According to r²SCAN, Mg5AgIn2 in Imm2 has a mean net atomic charge of Mg from Bader analysis of 1.31 e, a mean net atomic charge of Ag from Bader analysis of -2.32 e and a mean net atomic charge of In from Bader analysis of -2.11 e.

According to r²SCAN, La3OS2 in P-3m1 has a principal component of the electric field gradient at the oxygen site of -0.65 ×10²¹ V/m², an oxygen electric field gradient (EFG) asymmetry parameter of 0.00, a modulus of the oxygen nuclear quadrupole coupling e²Qq/h of 0.404 MHz, a highest nuclear quadrupole resonance frequency of oxygen of 0.121 MHz, a principal component of the electric field gradient at the sulfur site of 0.86 ×10²¹ V/m² and a sulfur electric field gradient (EFG) asymmetry parameter of 0.00.

According to r²SCAN, CaYPt in Pnma has a reflectivity at 450 nm of 36 %, a reflectivity at 550 nm of 51 %, a reflectivity at 633 nm of 57 % and a reflectivity at 650 nm of 58 %.

At the r²SCAN level, La3Pt7Au2 in R-3m shows an enthalpy of formation of -0.97 eV per atom.

At the r²SCAN level, YMgSn in P-62m shows a DOS at the Fermi level (SOC included) of 0.46 per eV per atom.

At the r²SCAN level, Mg4AuGe in P4/mmm shows an enthalpy of formation of -0.37 eV per atom.

At the r²SCAN level, V6ZnGa2 in P-1 shows an elastic stiffness C45 of 19.4 GPa, an elastic stiffness C46 of 26.2 GPa and an elastic stiffness C56 of 3.3 GPa.

According to HSE, BaZnAsO in P-3m1 has a calculated direct band gap of 0.33 eV, a calculated Eg^SOC of 0.23 eV and a calculated min. direct gap (incl. SOC) of 0.23 eV.

According to r²SCAN, Ag5AuZn2 in Pbam has an imaginary part of the interband dielectric function at 3 eV of 4.6 and an imaginary part of the interband dielectric function at 5 eV of 3.9.

According to r²SCAN, Sr3Ga2P4 in C2/c has a Ga 4s orbital occupancy per atom of 1.0, an occupied Ga 4s band centre relative to the VBM of -7.37 eV, a Ga 4p orbital occupancy per atom of 2.0, a P 3p orbital occupancy per atom of 4.4 and an occupied P 3p band centre relative to the VBM of -2.04 eV.

According to r²SCAN, La8Al in I4/mmm has an unscreened Drude plasma energy of 3.38 eV, a smallest eigenvalue of the unscreened plasma frequency tensor of 3.08 eV, a ħω of the lowest plasmon of 9.71 eV, a −Re(ε)/Im(ε) at a wavelength of 633 nm of 0.73, a solar absorptance of an opaque sample of 26 % and a luminous transmittance T_lum for a 10 nm thin film of 19 %.

According to r²SCAN+U, Sr5Mn3O12F in P63/m has a Mn local moment of 1.55 μB.

According to r²SCAN+rVV10, Ag5Br8 in C2/m has an atomic volume of 26.5 A^3/atom.

At the r²SCAN level, Y5Ir2Pd in I4/mcm shows a mean Bader atomic volume of yttrium of 18.1 Å^3, a mean Bader atomic volume of iridium of 32.2 Å^3 and a mean Bader atomic volume of palladium of 38.7 Å^3.

According to r²SCAN+U+rVV10 shifted to the HSE06 gap, Mg5MnCl12 in C2/m has a RI (long-wavelength limit) of 1.73, an ε∞ of 2.98, a refractive index at 589 nm of 1.75, a long-wavelength refractive-index anisotropy of 0.028, a birefringence at 589 nm of 0.030 and an Abbe number of 50.

According to r²SCAN, Li2CuPa2S6 in C2/m has a minimum copper–sulfur bond distance d_min of 2.28 angstrom, a minimum lithium–sulfur bond distance d_min of 2.62 angstrom and a minimum protactinium–sulfur bond distance d_min of 2.63 angstrom.